Computed values

Within r2SCAN+D3(BJ)+SOC, the (010) AlGa5N3Sb3 surface [Cm] (thickness t = 5.6 Å) is found to have an EA of 4.21 eV.
Within SevenNet-l3i5 (machine-learned potential), germanium-site silicon (site 2 of 3) in Ta3Ti3Ge4 [C2] (1 in every 12 substituted) is found to have an energy of substitution of -0.43 eV.
Within GAM, the (100) surface of Pd3AuIn [Cmcm] (9.2 Å film) (remark: doubtful: it includes the strain energy of another functional's geometry) is found to have an E_surf of 0.85 J/m^2.
Within r2SCAN+SOC, rhodium-site platinum in Rh2Mg [Fd-3m] (1 in every 16 substituted) is found to have an energy of substitution of -0.65 eV.
Within r²SCAN, palladium-site zinc (next to 4 Co, 4 Fe and 4 Pd) in NiPd3Co2Fe2 [P2/m] (1 in every 12 substituted) (remark: doubtful: the cell isn't fully relaxed) is found to have a DOS within ~0.4 eV of EF of 0.651 states/eV per atom, a spin polarization near the Fermi level of -59.35 %, a net spin magnetisation per cell of 47.14 Bohr magnetons and a maximum spin magnetic moment on a single atom of 3.250 Bohr magnetons.
Within HSE06, Al2In2PAs3 [Amm2] is found to have a calculated largest eigenvalue gap in the neighborhood of the Fermi level of 1.651 eV and a calculated electronic gap between occupied and empty levels of 1.651 eV.
Within GGA-PBEsol, GaCr4 [I4/m] is found to have a bulk elastic modulus of 244 GPa.
Within AM05, titanium-site hafnium in Cu4RhTi [F-43m] (1 in every 4 substituted) (remark: doubtful: it includes the strain energy of another functional's geometry) is found to have an energy of substitution of -0.70 eV.
A sheet of NbV3Te8 [R-3m] (2 layers) was studied in BEEF-vdW, where its DOS within ~0.2 eV of EF equals 0.384 states/eV per atom, its spin polarization near the Fermi level equals -3.83 % and its maximum spin magnetic moment on a single atom equals 1.389 Bohr magnetons.
the (100) ZnMg3O4 surface [Imm2] (thickness t = 3.5 Å) was studied in HISS, where its calculated smallest valence-to-conduction band gap at the same k-point equals 4.510 eV.
Within HSE12s+SOC, the (100) ZnCd2Mg2S5 surface [Imm2] (thickness t = 8.0 Å) is found to have an EA of 3.50 eV.
Within PET-OMat-S (machine-learned potential), selenium-site arsenic (site 2 of 3) in Sn2V2S5Se3 [Pm] (1 in every 6 substituted) (remark: doubtful: it includes the strain energy of another functional's geometry) is found to have an energy of substitution of 0.93 eV.